First-principles data

crystal; space group; case; functional; remark; result
Fe3Co3Ni; R3m; -; DFT-PBEsol; -; "lattice constant a 2.467 Å; lattice constant c 42.64 Å; density 8.934 g/cm³; mean distance to the nearest neighbour 2.457 Å; shortest distance between two atoms 2.441 Å"
ScZr2Al; P4/mmm; neutral N interstitial, 32-atom cell, from the pure elements; DFT-HSE06; doubtful: it includes the strain energy of another functional's geometry; defect formation energy -3.92 eV
TiPdSi; Pnma; Bi substituting for Ti, 1 in 8; DFT-HSE06; -; theoretical gap between filled and empty levels 0.000 eV
tetragonal LiAgMoO4; No. 82; (100) face, 5.0 Å film; DFT-HSE06; -; theoretical smallest direct gap 4.678 eV
orthorhombic TiMo2NbSe8; No. 25; -; r2SCAN+rVV10; -; volume 21.4 Å³ per atom
In2SnS; I-42d; (110) surface, 8.8 Å film; HSE03+SOC; -; ionization potential 4.77 eV
rhombohedral SrY4Se5; No. 166; -; vdW-DF; doubtful: it includes the strain energy of another functional's geometry; energy of formation -1.88 eV per atom
tetragonal Sr2HfCoO6; No. 139; -; DFT-PBEsol; -; "density of states within about 0.4 eV of the Fermi level 0.364 states/eV per atom; spin polarisation near the Fermi level -76.18 %; largest spin moment on one atom 0.723 μB"
monoclinic TaW2S4Se2; No. 8; -; HSE06+D3(BJ); -; theoretical band gap 0.00 eV
rhombohedral MgHg2ZnTe4; No. 160; (11-20) face, 6.8 Å film; DFT-r2SCAN; -; surface energy 0.24 J/m²
15R-ZnS; No. 160; point defect As_{S} (site 1 of 5), 1 in 15; DFT-HSE06; doubtful: it includes the strain energy of another functional's geometry; substitution energy 2.96 eV
hexagonal Hf3Pd2In3; No. 189; (10-10) face, 19.3 Å film; TASK; -; density of states within about 0.2 eV of the Fermi level 0.527 states/eV per atom
Li5RuO4; C2/m; -; DFT-HSE06; -; largest spin moment on one atom 2.353 μB
orthorhombic WTi3O8; No. 71; (010) face, 9.8 Å film; DFT-PBEsol; -; net moment 0.11 μB per atom
YIr4B4; P42/n; S substituting for B, 1 in 16; DFT-PBEsol; -; density of states within about 0.4 eV of the Fermi level 0.314 states/eV per atom
orthorhombic RbNbS3; No. 36; (010) face, 6.1 Å film; SevenNet-0 (machine-learned potential); -; surface energy 0.08 J/m²